DFT results

We ran r2SCAN on Y3GaTe6 (Cmc21) and found that its magnetic moment is 0.00 μB/atom. When Ni2Ga2Al (P-3m1) is calculated with r2SCAN, the magnetic moment is 0.00 μB/atom. When W3MoRe2C6 (P-6, no. 174) is calculated with r2SCAN, the magnetic moment is 0.00 μB/atom. When K2Na2BeP2 (C2/m, no. 12) is calculated with r2SCAN, the magnetic moment is 0.00 μB/atom. We ran BEEF-vdW on BaIr4Si4 (I4/m, no. 87) and found that its magnetic moment is 0.00 μB/atom. When TiGeWO6 (Cmmm) is calculated with r2SCANh, the magnetic moment is 0.00 μB/atom. We ran r2SCAN on NbRu3C (Pm-3m, no. 221) and found that its magnetic moment is 0.00 μB/atom. We ran r2SCAN on YTa2NbO6 (Ama2, no. 40) and found that its magnetic moment is 0.00 μB/atom. We ran r2SCAN+rVV10 on KNaGa2Te4 (C2/c, no. 15) and found that its magnetic moment is 0.00 μB/atom. We ran r2SCAN on KInW2O8 (P-3m1) and found that its magnetic moment is 0.00 μB/atom. When CaTi2SnO6 (P21/m, no. 11) is calculated with r2SCAN, the magnetic moment is 0.00 μB/atom. When ThPa2Te3 (Cmcm, no. 63) is calculated with vdW-DF-cx (remark: the magnetic order is undecided), the magnetic moment is 0.24 μB/atom. When HgCd4O5 (I4/m) is calculated with r2SCAN, the magnetic moment is 0.00 μB/atom. We ran r2SCAN on Pm2GeO5 (P21/c) (remark: 4f moments left out) and found that its magnetic moment is 0.00 μB/atom. We ran r2SCAN on KV3Mo2O14 (Cm, no. 8) and found that its magnetic moment is 0.00 μB/atom. We ran r2SCAN on W2CoNi4 (C2/m, no. 12) and found that its magnetic moment is 0.00 μB/atom. We ran r2SCAN+U on TiV2O7 (P21/c) and found that its magnetic moment is 0.00 μB/atom. We ran r2SCAN+rVV10 on In2PTe (P-3m1) and found that its magnetic moment is 0.00 μB/atom. When KRuO3 (P63/mmc, no. 194) is calculated with r2SCAN, the magnetic moment is 0.00 μB/atom. When Ca2LuSnN (P4/mmm, no. 123) is calculated with r2SCAN+rVV10, the magnetic moment is 0.00 μB/atom. We ran r2SCAN on Cr2B3 (Cmcm, no. 63) and found that its magnetic moment is 0.00 μB/atom. When ZrTi2 (Cmcm, no. 63) is calculated with r2SCAN (remark: the magnetic order is undecided), the magnetic moment is 0.00 μB/atom. When Ni9O13 (C2/m, no. 12) is calculated with r2SCAN+U, the magnetic moment is 0.00 μB/atom. When FeCo3Ni2 (P-62m, no. 189) is calculated with r2SCAN, the magnetic moment is 1.56 μB/atom.